Calculated properties

Crystal	System	Functional	Remark	Result
InGaZnO4 quenched into the amorphous state at 270 K ps⁻¹	Zn atom (neighbours O at 1.91, 1.96, 1.99 and 2.03 Å; nearest metal Zn at 3.05 Å), defect-free, quenched sample 6	HSE06 ΔSCF on r2SCAN geometries	not checked against measurements; a learned potential made the glass	core-electron binding energy shift ΔCEBE of Zn 2p from the Zn mean in the defect-free film -0.53 eV
an isolated pair of neutral In and Bi atoms	lowest electronic state found, classical scattering by the repulsive part of the potential, by centre-of-mass energy	scalar-relativistic MP2	not checked against measurements	momentum transfer cross-section σmt at a collision energy of 100 eV 5.87 Å²; momentum transfer cross-section σmt at a collision energy of 300 eV 3.93 Å²
amorphous In-Ga-Zn oxide (In:Ga:Zn = 5:1:6)	O atom (bonded to 2 In and 1 Zn; 3.79 Å from the defect) at interstitial H (charge -1; as a hydroxyl; nearest metals Zn at 2.4 Å, Zn at 2.5 Å, In at 2.5 Å, Zn at 2.5 Å and In at 2.9 Å)	LAK on r2SCAN geometries	such values missed their lab check; a learned potential made the glass; metals trap two of the electrons, and in HSE06 such forms are almost never as stable as charge +1; includes a lasting rearrangement of the glass	¹⁷O quadrupole coupling constant (C_Q) 4.06 MHz
PH2* dissociation to PH* + H* on the RhAl(110) surface exposing both Al and Rh	-	optB88-vdW//rev-vdW-DF2	not checked against measurements	surface reaction energy ΔE, each adsorbate in its own cell 0.06 eV
amorphous 4:1:1 indium-gallium-zinc oxide	In atom (bonded to 5 O; 3.31 Å from the defect) at an O vacancy holding one H (charge -1; as H on metal; the missing O was bonded to 3 In and 1 Zn; nearest metals Ga at 1.7 Å, In at 1.7 Å, In at 2.5 Å, In at 2.9 Å and Zn at 3.2 Å)	HSE06 on r2SCAN geometries	such values missed their lab check, which had only other elements; a learned potential made the glass; metals trap two of the electrons, and in HSE06 such forms are almost never as stable as charge +1; the sign means little, as η is near 1	¹¹⁵In NQCC (C_Q) 69 MHz
hydroxylated α-cristobalite SiO2(101) (single silanols, 4.9 OH/nm²)	Hf atom (in C6H17HfN2; bonded to H and 2 N, and to 2 O of the surface) of the adsorbed product of the step O-Hf(NEtMe)3* + H2 → O-HfH(NEtMe)2* + HNEtMe (earlier: Hf(NEtMe)4 binds at O-H and loses NEtMe as HNEtMe), coverage 0.61 per nm²	r2SCAN ΔSCF on r2SCAN+rVV10 geometries	its lab check passed, but had no case like this; its calibration, in a metal, may not carry over; the product may have lower forms; less sure for a transition metal in a compound	Hf 4f7/2 core-level binding energy (CLBE, from the surface's pre-adsorption vacuum level, aligned to one measured peak) 20.95 eV
NiAl (CsCl prototype), Σ3 (112)[1-10] symmetric tilt grain boundary, P on Al site	one solute atom per 0.80 nm²	r2SCAN meta-GGA	not checked against measurements	solute segregation energy to the energetically preferred site from a substitutional site in bulk NiAl (negative if bound) -0.39 eV
bare Cu(111)	reaction Hf(NMe2)4 → C8H23HfN4* + H* (by C-H scission; Hf(NMe2)4 = tetrakis(dimethylamido)hafnium) at a full inhibitor layer of 1,3-dimethylimidazol-2-ylidene (bound by IMe → C5H7N2* + ½ H2; 3.4 per nm²), 1.48 nm² cell	r2SCAN+rVV10	not checked against measurements; a product has no bond to the surface, and might desorb; the inhibitors move aside, over an unknown barrier	adsorbed-product state energy with respect to the isolated reactants 0.41 eV
indium gallium oxide (amorphous, 1 In per 5 Ga)	Ga atom (bonded to 5 O at 1.85 to 2.08 Å), defect-free, quenched sample 2	HSE06 on r2SCAN geometries	such values missed their lab check; a learned potential made the glass	⁷¹Ga quadrupole coupling constant (C_Q) -12.9 MHz
gas-phase dissociative ionization e⁻ + Zr(MeCp)(OMe) → Zr(OMe) + MeCp⁺ + 2 e⁻	-	B2GP-PLYP-D3(BJ)//ωB97X-D3(BJ)	not checked against measurements; spin-contaminated; a ground state's spin is unsure	0 K thermochemical threshold energy 12.48 eV
SiF2I2 adsorbed on the silicon-terminated (021) face of the C49 polymorph of TiSi2 (a axis shortest, b axis longest)	-	r2SCAN+rVV10//rev-vdW-DF2	the same calculation in rev-vdW-DF2 missed its lab check	adsorption energy, with more negative values meaning stronger binding -0.45 eV; formation energy w.r.t. HF(g) + SiH4(g) + HI(g) + H2(g) -4.44 eV
a-SiC:H with 42 at.% H (modeled as Si40C44H60)	reaction Si-H + HCl → Si-Cl + H2 of one molecule with one Si-H bond, at one 1.49 Å bond picked for a low transition state, with the attacked Si bonded to 1 H and 3 C, and the leaving H to 1 Si	r2SCAN on r2SCAN+rVV10 geometries	the same calculation in r2SCAN+rVV10 missed its lab check on reaction energies; the glass is a bond-switching model	E(reacted glass) + E(gas-phase by-product) − E(pristine glass) − E(gas-phase reactant) -0.68 eV
the aqueous cleavage of the Si-N bond of Si(OH)F2-NHSiH3 (a cluster model of silicon nitride) by HF with H3O⁺	3 further explicit waters, etchant at 1 mol/L, its parts already together, an alternative to the lowest path found, associative path	r2SCAN-D4/SMD//B3LYP-D4	this method missed its lab check; rough, as a constrained structure stands in for a saddle; ωB97M-V's Si-N barriers are far below those from measured etch rates	effective activation Gibbs energy at 25 °C (maximum rise above the lowest preceding minimum, reactants included) 47.3 kJ/mol
(111) surface of silicon with one H atop every top-layer Si atom	etch step (*Si)GeF3 + F(g) → *Si• + GeF4(g) (F• breaking the last Ge-Si back bond, from the Ge side), 1.15 nm² cell	rev-vdW-DF2//r2SCAN+rVV10	r2SCAN+rVV10 missed its lab check on barriers; a barrierless path may exist; a lower path may exist; its electronic state is in doubt; no saddle was found; semilocal DFT tends to lower or remove radicals' barriers	activation energy referenced to the starting configuration of the path 0.66 eV; overall barrier including desorption (largest rise from any state to a later one) 0.66 eV
bare MgO(100)	C atom (bonded to 3 H and C; one of 4 alike) of intact adsorbed SiH3(NiPr2), coverage 0.71 per nm²	HSE06 ΔSCF on r2SCAN+rVV10 geometries	its lab check passed, but had no case like this	C 1s core-level binding energy (CLBE, from the surface's pre-adsorption vacuum level, aligned to one measured peak) 289.16 eV
arsenic dangling bond (backed by two gallium atoms and one indium atom) with added fluorine near the interface of In0.5Ga0.5As(110) with Al2O3	0.6 Å into the In0.5Ga0.5As from interface 1, the upper (110) face of In0.5Ga0.5As against Al2O3	r2SCAN meta-GGA	one site in one model; the defect moves or rebonds away from this site; the site was built around H, so may be tight; a lower structure may be missing; the passivant doesn't stay bonded at the defect; not checked against measurements	ΔE_rxn for passivation at EF = (EC + EV)/2 of In0.5Ga0.5As (molecular F2 reservoir, negative = exothermic) -4.26 eV; passivation reaction energy (negative if exothermic) from HF, releasing 1/2 H2 (Fermi level at mid-gap of In0.5Ga0.5As) -1.44 eV